Computed values

compound	symmetry	system	method	remark	result
the reaction WOCl4* + Si* → WOCl3* + SiCl* on Si-terminated tetragonal WSi2(112) precovered with 14.5 Si per nm²	-	1.24 nm² cell	harmonic transition-state theory on rev-vdW-DF2	this method missed its lab check on clean surfaces' barriers; the surface itself rearranges; the layer rearranges into a lower form than its reference; the search may have missed a lower arrangement of the layer; only an estimate, as no saddle converged	log10 of the forward rate constant in s⁻¹ (200 °C, per site at unit coverages) 4.5; log10 of the forward rate constant in s⁻¹ (300 °C, per site at unit coverages) 6.1; log10 of the forward rate constant in s⁻¹ (400 °C, per site at unit coverages) 7.2; log10 of the backward rate constant in s⁻¹ (300 °C, per site at unit coverages) -3.6
rutile GeO$_2$	P4$_2$/mnm, No. 136	$\mathrm{Ga_{Ge}}$–$\mathrm{Ga_{Ge}}$ complex, charge 0, spin 1, about Cs symmetry, nucleus: O with 2 Ge at 1.96 to 2.02 Å and 1 Ga at 2.08 Å, 3.0 Å from the atom with the most spin	r²SCAN on HSE06 geometries	-	quadrupole coupling eQVzz/h of ¹⁷O -5.82 MHz; net spin on the atom (in its Voronoi cell) 0.580 electrons
non-crystalline InGaZnO$_4$ with 6.9 surface OH per nm²	-	reaction O-SiCl3* + H2O → O-SiCl2(OH)* + HCl (co-reactant's ligand exchange; following O-H* + SiCl4 → O-SiCl3* + HCl; the grafted Si is bonded to one O of the surface), 1.16 nm² surface cell	transition-state theory on rev-vdW-DF2//r²SCAN+rVV10	r2SCAN+rVV10 missed its lab check on barriers; a lower path may exist; one patch of a glass that a learned potential made	log10 of the rate constant of crossing the barrier in s⁻¹ (from the adsorbed state, 300 °C) 1.5; log10 of the rate constant of crossing the barrier in s⁻¹ (from the adsorbed state, 400 °C) 3.1
wurtzite AlN	P63mc	Ge on Al's site next to Ti on Al's site, charge -1, spin 1/2, about Cs symmetry, nucleus: Ti with 4 N at 1.88 to 2.20 Å and 1 Ge at 2.62 Å, part of the defect and with the most spin	DD-PBE0 on HSE06 geometries	transition-metal guests' couplings missed their lab check; the orbital term is left out, and may be large	axial ⁴⁷Ti hyperfine coupling b (A∥ = a + 2b) 14.1 MHz
aqueous oxidation of the Si-H bond of Si-H on the dimer of a nine-atom cage cut from Si(100) and capped with H (a cluster model of silicon) by peracetic acid	-	oxidation by a one-step mechanism, 1 mol dm⁻³ etchant, 3 explicit water molecules added	LC-ωPBE-D3(BJ)/SMD//B3LYP-D4	this method missed its lab check	log10 of the Eyring rate per bond in s⁻¹ (25 °C, 1 mol/L of etchant) -14.1
ZnO (P63mc) with Ge on 2.08% of the Zn sites (8.8×10²⁰ cm⁻³)	-	periodic array of neutral dopants, at the undoped r2SCAN lattice, site symmetry 3m, no spin-orbit coupling	LAK on r²SCAN geometries	not checked against measurements	band velocity relative to the undoped band's (corrected for the array's band folding, at the Fermi surface) 0.99; spectral weight kept by the unfolded band (at the Fermi surface) 93 %; share of the band on Ge (at the Fermi surface) 2.6 %; share of the band on the replaced atom before doping (at the Fermi surface) 0.9 %
restructured fluorinated hexagonal-La$_2$O$_3$(0001) slab with F, after exchanging 5.0 O per nm² for 2 F each	-	removal of one surface atom as LaF3(g), 1.20 nm² surface cell	rev-vdW-DF2//r²SCAN+rVV10	not checked against measurements; an upper bound	removal energy (at the easiest site found, with any ligands taken from the surface) 4.80 eV
HfZrO4	Pc	Al on Hf's site next to Al on Hf's site, polar orthorhombic phase, Hf and Zr in alternate (001) planes, charge -1, spin 1/2, about C1 symmetry, nucleus: O with 1 Al at 2.03 Å, 1 Hf at 2.05 Å, 1 Zr at 2.18 Å and 1 O at 2.24 Å, 2.24 Å from the atom with the most spin	r²SCAN on HSE06 geometries	this charge is never the stable one	quadrupole coupling eQVzz/h of ¹⁷O -2.91 MHz; net spin on the atom (in its Voronoi cell) 0.252 electrons
H$_3$O⁺-assisted cleavage of the Ti–N bond in TiF$_3$-NHTi(OH)$_3$ (a model cluster for the oxidized titanium nitride surface) by HF in water	-	1 M pre-complexed etchant, +3 explicit H2O, new metal-ligand bond forms first	PBE0-D3(BJ)/SMD//B3LYP-D4	this method missed its lab check; the change with temperature is unreliable; the metal has fewer neighbors than in many solids, so may react far more easily than its film; the metal may hold too few waters; ωB97M-V's barriers on metals are below measured ones; forms with a further bridge, which can be much lower, were left out	log10 of the Eyring rate per bond in s⁻¹ (80 °C, 1 mol/L of preassociated etchant) 7.2
luzonite-type Ga$_3$AlAs$_4$	-	$\mathrm{Ge_{As}}$ center, atomically ordered alloy	r²SCAN with HSE06 band edges	may be too deep; only probably shallow; this method missed its lab check	transition level above valence band (0/-1) 0.14 eV; transition level below conduction band (0/-1) 1.53 eV
interstitial O in amorphous In-Ga-Zn-O with an In:Ga:Zn atomic ratio of 2:1:3	-	-	DFT-r2SCAN	a learned potential made the glass; not checked against measurements; it may sooner change its charge at some sites; a lower hop is often missed; the sites that gave a value needn't be typical	standard deviation over sites of the lowest single-hop barrier (charge -2, the spare oxide ion moves on) 0.46 eV
hydroxylated β-Ga$_2$O$_3$(010) surface with 5.8 terminal and 5.8 bridging OH groups per nm²	-	surface O atom (bonded to H and Ga, and to Zr of the adsorbate; accepting an H bond from O; 0.5 Å below the adsorbate-free surface's top heavy atom) beside the adsorbed product of the step O-H* + ZrCp(NMe2)3 → O-Zr(C5H5)(NMe2)2* + HNMe2, 0.73 nm⁻² coverage	r²SCAN ΔSCF on r²SCAN+rVV10 geometries	its lab check passed, but had no case like this; the product may have lower forms	core-level O 1s binding energy (from the vacuum level of the adsorbate-free surface, calibrated to one measured line) 536.64 eV; core-level O 1s binding-energy shift (relative to the substrate's own line) 0.90 eV; initial-state part of the O 1s shift (relative to the substrate's own line) 0.23 eV; final-state (screening) part of the O 1s shift (relative to the substrate's own line) 0.67 eV